DFT results

| Crystal | System | Method | Remark | Activation barrier (from the adsorbed state) [eV] | Transition-state energy (relative to the separated reactants) [eV] | Reverse barrier (from an intermediate) [eV] | Overall barrier (largest rise from any state to a later one, desorption included) [eV] |
|---|---|---|---|---|---|---|---|
| hydroxylated α-cristobalite SiO2(101) (single silanols, 4.9 OH/nm²) | reaction O-H* + ZrBr4 → O-ZrBr3* + HBr (first ligand exchange), 1.63 nm² cell | rev-vdW-DF2//r2SCAN+rVV10 | r2SCAN+rVV10 missed its lab check on barriers | 0.64 | -0.29 | 0.53 | 0.64 |